DFT results

With r²SCAN+rVV10, we obtain for an ordinary near-interfacial Si-Si bond in atomistic model 2 of SiO2 on a Si(001) substrate (1.9 Å into the Si from interface 1, total charge 0, reaction: Si-Si + H2 → Si-H + H-Si) (remark: one path at one site in one model; not checked against measurements) a forward activation energy of 1.84 eV, an ETS − EFS of 1.87 eV and a reaction energy, ΔE of -0.03 eV.
With HSE, we obtain for the F_i defect in monoclinic HfO2 (in the lowest form on its migration path) (remark: not checked against measurements) a lowest eigenvalue of the elastic dipole tensor in charge state -1, with the Fermi level at the VBM (positive for lattice expansion) of 1.7 eV, an intermediate principal value of the elastic dipole tensor (positive = expansive) for charge state -1, Fermi level at the VBM of 3.5 eV and a most positive principal value of the elastic dipole tensor for charge state -1, Fermi level pinned at the VBM (positive for an expansive defect) of 6.2 eV.
With ωB97M-V/C-PCM//B3LYP-D4, we obtain for aq. HO2⁻ oxidation of SiH2(OH)-SiH2OH (Si-Si bond, Si cluster model) (3 further explicit waters, etchant at 1 mol/L, multistep oxidation) (remark: this method missed its lab check) a free energy of the pre-reaction complex with respect to the isolated reactants at 25 °C of -24.3 kJ/mol, an activation free energy from the separated reactants to the first transition state (Si–O bond formation) at 25 °C of 2.6 kJ/mol, a Gibbs free energy of the intermediate (adduct) relative to the separated reactants at 25 °C of -17.6 kJ/mol, a relative Gibbs energy of TS2 at 25 °C (forming Si-O, breaking Si-Si and O-O, transferring H, separated reactants = 0) of 8.0 kJ/mol and a Gibbs free energy of the product complex relative to the separated reactants at 25 °C of -601.1 kJ/mol.
Calculations on the reaction La* + 3 Cl* + PMe3(g) → La vacancy + LaCl3(PMe3)(g) at a top La atom (originally bonded to 8 Cl) on LaCl3(10-10) (1.96 nm² cell) with rev-vdW-DF2//r²SCAN+rVV10 (remark: not checked against measurements) yield an overall reaction energy per atom removed of 3.31 eV.
Calculations on an In atom (with a share of the trapped electrons; neighbours O at 2.14, 2.23 and 2.27 Å; nearest metal In at 2.88 Å; 3.55 Å from the defect) at interstitial H (charge -1; as a hydroxyl; nearest metals Zn at 2.2 Å, In at 2.4 Å, In at 2.6 Å, Ga at 2.7 Å and Zn at 3.2 Å) in amorphous In-Ga-Zn oxide (In:Ga:Zn = 4:1:1) with r²SCAN (remark: such values missed their lab check, which had only other elements; a learned potential made the glass; the structure isn't a minimum in HSE06; metals trap two of the electrons, and in HSE06 such forms are almost never as stable as charge +1; includes a lasting rearrangement of the glass) yield a C_Q(¹¹⁵In) of -257 MHz and an electric-field-gradient (EFG) asymmetry η of 0.52.
With r²SCAN, we obtain for a V_O filled by one H in amorphous In-Ga-O, In:Ga = 1:2 (charge 0, with H bonded to In at 1.93 Å, In at 2.03 Å, and 2.77 Å from the nearest O) (remark: a learned potential made the glass) a net atomic charge of H from Bader analysis of -0.44 e.
With r²SCAN, we obtain for an isolated Ru atom dissolved in borosilicate glass (B/Si = 4/15) (charge +1, mean over cells) (remark: the glass is a bond-switching model) a QTAIM charge of Ru at the start of migration of 0.80 e, a net spin moment at the start of migration of 3 μ_B, a nearest-neighbour distance of Ru in the initial state of migration of 2.42 Å and a host strain energy at the start of the migration path of 0.46 eV.
Calculations on the step with initial state cyclo[C(C(C)(CH3))CCC(CH)CHCH]* and final state cyclo[C(C(C)(CH3))CCC(C)CHCH]* + H* on Ru (0001) with r²SCAN+rVV10//rev-vdW-DF2 (remark: not checked against measurements) yield a ΔrE for separately adsorbed species of -0.11 eV.